trigonal WMoS4 [P-3m1, No. 164] by r²SCAN+SOC (remark: The undoped crystal's own electrons and holes change the coefficient by 10 μV/K or more up to 10¹⁸ per cm³ at 900 K, and the second set's often at heavier doping and lower temperature too. Those values hang on the gap, and on giving electrons and holes the same relaxation time. r2SCAN usually makes a gap too narrow. HSE06 gives these bands a gap of 1.33 eV) → intrinsic Scc(600 K) 54 μV/K, intrinsic Scc(900 K) 195 μV/K
rhombohedral Bi2Ge3Te6 [R-3m, No. 166] by r²SCAN+SOC (remark: The undoped crystal's own electrons and holes change the coefficient by 10 μV/K or more up to 10¹⁸ per cm³ at 300 K, up to 10²⁰ at 600 K and up to 10²⁰ at 900 K, and the second set's often at heavier doping and lower temperature too. Those values hang on the gap, and on giving electrons and holes the same relaxation time. r2SCAN usually makes a gap too narrow. HSE06 gives these bands a gap of 0.19 eV) → intrinsic Seebeck coefficient along the a axis at 600 K 100 μV/K, intrinsic Seebeck coefficient along the a axis at 900 K 70 μV/K, intrinsic Scc(300 K) 501 μV/K, intrinsic Scc(600 K) 410 μV/K, intrinsic Scc(900 K) 299 μV/K